Computed values

Zr3Au2In [#123] by DFT-LDA → DOS near E_F (about ±0.2 eV) 0.832 states/eV per atom
Na2AgInSe2 [#187], in the Na2AgAuSe2 lattice by GGA-PBEsol → DOS near E_F (about ±0.2 eV) 0.278 states/eV per atom
Hf2GaZn3 [#166] by optB88-vdW → DOS near E_F (about ±0.2 eV) 0.822 states/eV per atom
Ta4AlW5 [#123], under biaxial strain of +1% in the (001) plane by TPSS → DOS near E_F (about ±0.2 eV) 0.690 states/eV per atom, strain energy 3.915 meV atom⁻¹, average in-plane stress (tensile positive) 4.115 GPa
Pd [Fm-3m] by SCAN → DOS near E_F (about ±0.2 eV) 2.126 states/eV per atom, average Fermi velocity 2.996 10⁵ m/s
RuIr [P3m1] by GGA-PBEsol → DOS near E_F (about ±0.2 eV) 0.866 states/eV per atom, direction-averaged Drude plasma frequency 8.678 eV, intraband plasma energy for polarisation parallel to the basal plane 9.457 eV, Drude ħω_p (c-axis component) 6.861 eV, mean ρ_0 × λ over crystal directions 4.782 10⁻¹⁶ Ω m², basal-plane resistivity scaling figure of merit (ρ_0λ) 3.995 10⁻¹⁶ Ω m²
CuNb2Sb3 [#115], -1.5% [001] uniaxial strain by HSE → DOS near E_F (about ±0.2 eV) 0.439 states/eV per atom, strain energy 2.669 meV atom⁻¹, tension-positive uniaxial stress -3.267 GPa
Ta2ZnAl [Amm2], +3% biaxial strain in the (001) plane by HSEsol → DOS near E_F (about ±0.2 eV) 0.329 states/eV per atom, average Fermi velocity 4.956 10⁵ m/s, strain energy 30.23 meV atom⁻¹, average in-plane stress (tensile positive) 9.896 GPa